{"formula": "BaHgO2", "sg": "P63/mmc", "xc": "DFT-PBEsol", "E_form [eV atom⁻¹]": -1.69}
{"formula": "Be2PbSiP4", "sg": "I-4", "xc": "DFT-r2SCAN", "E_form [eV atom⁻¹]": -0.25}
{"formula": "AlInSbBi", "sg": "Pmm2", "xc": "r2SCAN+SOC", "E_form [eV atom⁻¹]": -0.12}
{"formula": "LiCO3", "sg": "R-3c", "xc": "SevenNet-0 (machine-learned potential)", "E_form [eV atom⁻¹]": -1.44}
{"formula": "Ca2LaSi6", "sg": "P6/mmm", "xc": "DFT-r2SCAN", "E_form [eV atom⁻¹]": -0.45}
{"formula": "BiGaTe3", "sg": "Cmc21, #36", "xc": "HSE06+D3(BJ)", "E_form [eV atom⁻¹]": -0.27}
{"formula": "V4ZnAlN2", "sg": "P-6m2", "xc": "rVV10", "E_form [eV atom⁻¹]": -0.72}
{"formula": "LiTlS", "sg": "P3m1", "xc": "DFT-PBEsol", "E_form [eV atom⁻¹]": -0.74}
{"formula": "SbAsO4", "sg": "I41/a", "xc": "SevenNet-l3i5 (machine-learned potential)", "E_form [eV atom⁻¹]": -1.17}
{"formula": "Hf3Ti3Mo2Ga4", "sg": "C2/m", "xc": "DFT-r2SCAN", "E_form [eV atom⁻¹]": -0.44}
{"formula": "SnPb6Si", "sg": "P3m1, #156", "xc": "DFT-r2SCAN", "E_form [eV atom⁻¹]": 0.26}
{"formula": "CaCu3", "sg": "R-3m, #166", "xc": "DFT (LDA)", "E_form [eV atom⁻¹]": -0.07}
{"formula": "HfZr3I8", "sg": "R3m, #160", "xc": "SevenNet-0+D3(BJ) (machine-learned potential)", "E_form [eV atom⁻¹]": -1.18}
{"formula": "TiV3", "sg": "Fm-3m, #225", "xc": "DFT-PBEsol", "E_form [eV atom⁻¹]": 0.07}
{"formula": "MgScCu4", "sg": "F-43m, #216", "xc": "r2SCAN+D3(BJ)-ATM+SOC", "E_form [eV atom⁻¹]": -0.24}
{"formula": "Cu2HgO4", "sg": "I41/amd", "xc": "DFT (LDA)", "remark": "doubtful: it includes the strain energy of another functional's geometry", "E_form [eV atom⁻¹]": -0.57}
{"formula": "Sr2Zn", "sg": "I4/mcm", "xc": "OFR2", "remark": "doubtful: it includes the strain energy of another functional's geometry", "E_form [eV atom⁻¹]": -0.08}
{"formula": "antiperovskite Mg3NAs", "sg": "Pm-3m", "xc": "DFT-PBEsol", "E_form [eV atom⁻¹]": -0.78}
{"formula": "Cs2SiAs2", "sg": "Ibam, #72", "xc": "DFT-HSE06", "E_form [eV atom⁻¹]": -0.54}
{"formula": "α-ZrSi", "xc": "PBEsol+SOC", "remark": "doubtful: it includes the strain energy of another functional's geometry", "E_form [eV atom⁻¹]": -1.02, "observed": "formation enthalpy -37 kcal/mol (FeB type, 298 K)"}
{"formula": "Ca4Bi6O13", "sg": "Amm2, #38", "xc": "DFT (LDA)", "remark": "doubtful: it includes the strain energy of another functional's geometry", "E_form [eV atom⁻¹]": -2.17}
{"formula": "galena (PbS)", "sg": "Fm-3m, #225", "xc": "r2SCAN+rVV10", "E_form [eV atom⁻¹]": -0.74, "observed": "formation enthalpy -98.3 kJ/mol (cubic, 298 K)"}
{"formula": "HfWSSe3", "sg": "P3m1, #156", "xc": "RPA@r2SCAN", "E_form [eV atom⁻¹]": -0.98}
{"formula": "SnWS2Te2", "sg": "P-6m2, #187", "xc": "DFT-PBEsol", "remark": "doubtful: it includes the strain energy of another functional's geometry", "E_form [eV atom⁻¹]": -0.12}